Simulation summary

Na2MgCdAs2 in P-4m2 / DFT-PBEsol / E_f: -0.50 eV per atom
K2MnCl4Br2 in No. 139, (001) biaxial strain, ε = +1.2% / DFT (r2SCAN) (remark: without LO-TO splitting) / highest Γ-point phonon frequency: 347 1/cm